{"formula": "monoclinic Sc₅O₅N", "sg": "Cm, #8", "xc": "r2SCAN meta-GGA", "density [g/cm³]": 4.10, "energy above competing phases [meV/atom]": 103, "cohesive energy [eV/atom]": 6.80, "states at Fermi level [per eV per atom]": 0.32}
{"formula": "tetragonal Y₃Rh₂Au₃", "sg": "P4/mmm, #123", "xc": "r2SCAN meta-GGA", "density [g/cm³]": 10.93, "energy above competing phases [meV/atom]": 138, "cohesive energy [eV/atom]": 4.92, "states at Fermi level [per eV per atom]": 0.65}